| compound | space group | case | functional | average volume per atom [Å³ per atom] |
|---|---|---|---|---|
| CsLiZnF₄ | P4/mmm | P = 4 GPa | GGA-PBE | 16 |